crystal  symmetry  theory  result
Mg2ZnIn3  Cm  r2SCAN  bulk modulus B0 45 GPa
monoclinic NbVSi4  #3  r2SCAN  C11 382 GPa; C12 72.7 GPa; C13 70.1 GPa; C22 462 GPa; C23 87.4 GPa; C33 358 GPa
monoclinic Nb9MoO25  #5  r2SCAN+U  average net Bader charge per Nb atom 2.87 e; average net Bader charge per Mo atom 2.81 e; average net Bader charge per O atom -1.14 e
rhombohedral SrCaIrSi  #160  r2SCAN+rVV10  interband contribution to ε2 at 3 eV 5.6; interband contribution to ε2 at 5 eV 2.8
tetragonal LaRh2SnP  #129  r2SCAN  product of resistivity and electron mean free path along the least favourable axis 29.6 ×10⁻¹⁶ Ω m²
rhombohedral Eu3BiHf4O14  #166  r2SCAN  magnitude of ms(Eu) with SOC 5.96 Bohr magnetons; total spin magnetic moment with spin-orbit coupling 17.93 μB per formula unit
rhombohedral Mg3Cu7Zn2  #166  r2SCAN  volume-specific absorption cross-section σ_abs/V of a small sphere in H₂O (400–700 nm) 21 μm²/μm³; volume-specific absorption cross-section σ_abs/V of a small sphere in H₂O (700–1350 nm) 1.6 μm²/μm³
monoclinic Na3TcN3  #14  r2SCAN  electron density-of-states effective mass 5.4 m_e; effective density of states in the conduction band at 300 K 3.1e+20 per cm³; E_CB2 − E_CB1 0.00 eV; effective mass of holes 4.4 m_e; mh* (DOS) 5.7 m_e; effective density of states for holes at T = 300 K 3.4e+20 per cm³
orthorhombic Ba2MgRh2  #71  r2SCAN  interband contribution to ε2 at 3 eV 14; interband contribution to ε2 at 5 eV 4.2
Sr2Al3Ge4  Cmce  r2SCAN  volume per atom 21.2 A^3/atom
orthorhombic MoRu6Al5  #65  r2SCAN  reflectance (λ = 450 nm) 53 %; reflectance (λ = 550 nm) 50 %; reflectance (λ = 633 nm) 47 %; reflectance (λ = 650 nm) 46 %
monoclinic Y4SiTe3  #13  HSE06  calculated energy band gap 0.00 eV